We ran DFT (PBEsol) on the band of the C-O stretch of CO bonded to Ru (the lower in wavenumber of 2 such; one mode per cell) at the reacting site after the step Ru(chd)(CO)3 → Ru(chd)(CO)2* + CO (chd = 1,3-cyclohexadiene) on hydroxylated (101) face of α-cristobalite SiO₂ with 4.9 OH nm⁻² present as single silanols (supercell cross-section 1.6 nm²) (remark: not checked against measurements; the product may have lower forms) and found that its out-of-plane IR intensity per cell is 3.9 km/mol.